First-principles data

Mg2Zn3Se4Te (Imm2) by HSEsol+SOC → calculated band gap 1.99 eV
NbNiCo4 (F-43m) by TM (remark: doubtful) → formation energy -0.05 eV/atom